Computed values

Crystal & Space group & System & Method & Result & experimental value \\
\hline
ordered Sn0.125Ge0.625Si0.25 & P3m1 & As dopant on a Si site (site 3 of 4), As doping level: 25% & HSE06 & mean density of states in a window of roughly ±0.4 eV centred on EF 0.127 states/eV per atom & - \\
zircon-type yttrium orthovanadate & - & Cr dopant on a vanadium site, 1 out of 8 & r2SCAN & calculated largest spacing between adjacent energy levels near the Fermi level 2.251 eV; calculated E_LUMO − E_HOMO 0.344 eV & undoped YVO4 (I41/amd): band gap = 3.8 eV \\
Nb5Ta2 & C2/m & Mo dopant on a Nb site (next to 9 Nb and 5 Ta), 1 out of 20 & HSE06 & mean density of states in a window of roughly ±0.4 eV centred on EF 1.044 states/eV per atom & - \\
Ca8Mg2In & Imm2 & - & r2SCAN & unit cell dimension a 5.508 angstrom; b lattice parameter 17.87 angstrom; unit-cell edge length c 8.063 angstrom; density 2.025 g/cm3; ⟨dNN⟩ 3.317 angstrom; smallest interatomic separation 3.251 angstrom & - \\
SnSc6Se5 & C2/m & neutral Sn-on-Se antisite (site 1 of 3), 36-site supercell & r2SCAN & average outward movement of the atoms coordinating the defect site 0.055 angstrom; max. displacement of host atoms 0.064 angstrom & - \\
1T-platinum diselenide & P-3m1 & Sc dopant on a Pt site, 1 out of 9 & HISS & mean density of states in a window of roughly ±0.4 eV centred on EF 0.127 states/eV per atom & - \\
scheelite-type barium tungstate & - & Er dopant on a W site, 1 out of 4 & r2SCAN+SOC & calculated largest spacing between adjacent energy levels near the Fermi level 1.826 eV; calculated E_LUMO − E_HOMO 0.600 eV & - \\
Zr3MgN & Pm-3m & - & r2SCAN+SOC & mean density of states in a window of roughly ±0.4 eV centred on EF 0.514 states/eV per atom & - \\
neodymium ditelluride (NdTe2) & P4/nmm & - & r2SCAN & net spin moment 1.07 μB per atom & - \\
Al7Co3MoTa & P1 & Pb dopant on an Al site (next to 10 Al, 1 Mo and 1 Ta), 1 out of 21 & MS-PBEl & mean density of states in a window of roughly ±0.4 eV centred on EF 0.660 states/eV per atom & - \\
Bi4Sn2In5 & P2/m & (100) face, 8.3 Å thick film & HSE06 & calculated bandgap energy 0.00 eV & - \\
AuPdZr2 & P4/mmm & - & r2SCAN & unit cell dimension a 4.349 angstrom; unit-cell edge length c 3.987 angstrom & - \\